Mn3Co2 (R-3m) was studied in r²SCAN, where its bulk resistivity times mean free path along the axis where the product is largest equals 20.2 ×10⁻¹⁶ Ω m².

Nb3Cu4Si4 (Immm) was studied in r²SCAN, where its bulk resistivity times mean free path along the axis where the product is largest equals 39.9 ×10⁻¹⁶ Ω m².

Within r²SCAN+rVV10, C15H14N4O (P21) is found to have a computed band gap of 2.6 eV.

Na2CuF4 (P21/c) was studied in r²SCAN, where its elastic stiffness constant C44 equals 32.6 GPa, its elastic stiffness constant C55 equals 23.7 GPa, its elastic stiffness constant C66 equals 30.0 GPa, its elastic stiffness constant C15 equals 10.2 GPa, its elastic stiffness constant C25 equals 1.3 GPa and its elastic stiffness constant C35 equals 10.7 GPa.

Within r²SCAN, CaNiRhGa2 (I-4m2) is found to have a hyperbolic bandwidth of 0.00 eV and an avg. Im ε_inter for λ from 800 to 2500 nm of 31.

V2O3F (C2) was studied in r²SCAN+U, where its average atomic basin volume of vanadium from Bader analysis equals 7.5 Å³, its average atomic basin volume of oxygen from Bader analysis equals 12.1 Å³ and its average atomic basin volume of fluorine from Bader analysis equals 11.6 Å³.

CaReO4Cl (C2/m) was studied in r²SCAN, where its ΔE(VB1–VB2) equals 0.06 eV.

Within r²SCAN, LaCu4Sb3 (P4/mmm) is found to have an interband part of Im ε(ω) at a photon energy of 0.5 eV of 31, an interband part of Im ε(ω) at a photon energy of 0.75 eV of 18, an interband part of Im ε(ω) at a photon energy of 1 eV of 25, an interband part of Im ε(ω) at a photon energy of 1.25 eV of 32, an interband part of Im ε(ω) at a photon energy of 1.5 eV of 27 and an interband part of Im ε(ω) at a photon energy of 2 eV of 23.